Computed values

When tetragonal La2Pd4Ga3Bi in P-4m2, No. 115 is calculated with r2SCAN meta-GGA, the field gradient Vzz (La) is 4.10 ×10²¹ V/m², the field gradient's asymmetry (La) is 0.97, the quadrupole coupling size (La) is 20.4 MHz, the highest NQR line (La) is 3.93 MHz, the field gradient Vzz (Bi) is -38.2 ×10²¹ V/m² and the field gradient's asymmetry (Bi) is 0.00.

We ran r2SCAN+U on triclinic Na4NiTeO6 in P-1, No. 2 and found that its elastic constant (C44) is 49.0 GPa, its elastic constant (C55) is 66.5 GPa, its elastic constant (C66) is 45.6 GPa, its elastic constant (C14) is 4.0 GPa, its elastic constant (C15) is 0.7 GPa and its elastic constant (C16) is -5.4 GPa.

We ran HSE06 hybrid DFT on orthorhombic Na2TmWO4(PO4) in Ibca, No. 73 (remark: 4f levels left out) and found that its theoretical least direct gap is 6.48 eV, its theoretical band gap with spin-orbit coupling is 6.43 eV and its theoretical least direct gap with spin-orbit coupling is 6.43 eV.

When trigonal Tl3Cu2MnBr9 in P-3m1, No. 164 is calculated with r2SCAN+U+rVV10, the net moment is 0.0 μB per atom.

We ran r2SCAN meta-GGA on orthorhombic MgSn in Pmmn, No. 59 and found that its colour CIELAB (L*) is 89, its colour CIELAB (a*) is -2, its colour CIELAB (b*) is -2 and its colour CIELAB (C*) is 2.

When Mn5Co6Ge in Immm is calculated with r2SCAN meta-GGA, the field gradient Vzz (Ge) is -0.67 ×10²¹ V/m², the field gradient's asymmetry (Ge) is 0.11, the quadrupole coupling size (Ge) is 3.18 MHz and the highest NQR line (Ge) is 0.529 MHz.

When MgZnSe2 in I-42d is calculated with r2SCAN+rVV10 shifted to the HSE06 gap, the onset of direct absorption at 1 per μm is 3.09 eV, the theoretical onset above band gap is 0.03 eV, the onset of direct absorption at 10 per μm is 4.18 eV, the direct absorption at 589 nm is 0.00 per μm and the efficiency of an ideal solar cell 0.5 μm thick by direct absorption is 3.5 %.

We ran r2SCAN+rVV10 shifted to the HSE06 gap on orthorhombic (H3O)Cl·5H2O in Pbcm, No. 57 and found that its refractive index at long wavelengths is 1.49, its electronic permittivity is 2.21, its refractive index at 589 nm is 1.50, its birefringence at long wavelengths is 0.046, its birefringence at 589 nm is 0.048 and its Abbe number is 67.